Calculated properties

trigonal OTi$_6$ in P$\bar{3}$1m, No. 162 was studied in DFT-r2SCAN, where its magnetic moment equals 0.00 Bohr magnetons per atom.
Within DFT-r2SCAN, orthorhombic N$_4$Ti$_2$Zr in Pnma, No. 62 is found to have a magnetic moment of 0.00 Bohr magnetons per atom.
Within DFT-r2SCAN, tetragonal BNaO$_2$ in I$\bar{4}$2d, No. 122 is found to have a magnetic moment of 0.00 Bohr magnetons per atom.
Within r2SCAN+rVV10, orthorhombic BaCaSi in Pnma, No. 62 is found to have a magnetic moment of 0.00 Bohr magnetons per atom.
monoclinic S$_2$Te in C2, No. 5 was studied in r2SCAN+rVV10, where its magnetic moment equals 0.00 Bohr magnetons per atom.
Within DFT-HSE06, trigonal Cr$_3$O$_8$Re in P$\bar{3}$m1, No. 164 (remark: the magnetic order is undecided) is found to have a magnetic moment of 0.00 Bohr magnetons per atom.
monoclinic ordered Sn$_{0.8}$Si$_{0.2}$ in C2/c, No. 15 was studied in DFT-r2SCAN, where its magnetic moment equals 0.00 Bohr magnetons per atom.
monoclinic AuScTe$_3$ in P2$_1$/m, No. 11 was studied in r2SCAN+rVV10, where its magnetic moment equals 0.00 Bohr magnetons per atom.
Within DFT-r2SCAN, hexagonal N$_2$TiW in P$\bar{6}$m2, No. 187 is found to have a magnetic moment of 0.00 Bohr magnetons per atom.
orthorhombic NiO$_3$Sr$_2$ in Immm, No. 71 was studied in r2SCAN+U, where its magnetic moment equals 0.00 Bohr magnetons per atom.
Mn2Te2Se in P-3m1 was studied in r2SCAN+rVV10, where its magnetic moment equals 0.63 Bohr magnetons per atom.
orthorhombic InLiTe$_2$ in Pna2$_1$, No. 33 was studied in r2SCAN+rVV10, where its magnetic moment equals 0.00 Bohr magnetons per atom.